Simulation summary

HSE06 gives orthorhombic Al3PtNi2 [Cmmm] an energy of formation of -0.85 eV/atom.
PBEsol predicts that monoclinic HgAgKS2 [C2/m] (-1.5% (010) biaxial strain) has a mean electron mass of 0.15 m_e.
r2SCAN+D3(BJ) predicts that VPtS2Te2 [P2/m] has a net moment of 0.28 μB/atom.
PBEsol+SOC predicts that cubic ThCs2I6 [Fm-3m] has a calculated band gap of 2.66 eV.
r²SCAN predicts that tetragonal CaRb2Cl2Br2 [I4/mmm] has a shear modulus (Hill average) of 9.33 GPa, a Young's modulus (Hill average) of 24.12 GPa, an elastic constant C11 of 46.81 GPa, an elastic constant C12 of 7.18 GPa and an elastic constant C13 of 8.21 GPa.
MACE-MPA-0 (machine-learned potential) predicts that orthorhombic SnZnAg2S2Te2 [Aem2] has a highest zone-centre vibration of the computed cell of 274.8 cm⁻¹ and an energy relative to the Fmm2 order of 65.69 meV/atom.
GFN1-xTB (tight binding) predicts that rhombohedral ordered In0.6Al0.4P [R3m] (-3% (11-20) biaxial strain) has an energy relative to the unstrained cell of 16.56 meV/atom and a mean in-plane stress, positive in tension of -3.621 GPa.
HSE06 gives CdGd3O [R-3m] an energy of formation of -1.28 eV/atom.
PBEsol gives tetragonal RuMnV6 [P4/mmm] a density of states within about 0.2 eV of the Fermi level of 0.777 states/eV per atom.
PBEsol predicts that tetragonal Fe2BeSi [P4/mmm] (remark: doubtful: differences from other cells or methods may come from unequal k-meshes, smearings or other settings) has an elastic constant C44 of 158.7 GPa.
PET-OMat-S (machine-learned potential) predicts that tetragonal AlCuMg2S4 [I-42m] has an elastic constant C44 of 33.00 GPa, a Poisson's ratio (Hill average) of 0.326, a longitudinal speed of sound in a polycrystal of 6.119 km/s, a transverse speed of sound in a polycrystal of 3.109 km/s and an elastic Debye temperature of 377.2 K.
evGW0@PBEsol predicts that triclinic C10H16N2O8Pd [P1] (1.5 GPa) has a calculated smallest direct gap of 5.629 eV.